Crystal & Symmetry & Case & Functional & Density of states within about 0.4 eV of the Fermi level [states/eV per atom] \\
\hline
Ru$_{2}$PtAg & P3m1, No. 156 & under 12 GPa & PBEsol & 0.646 \\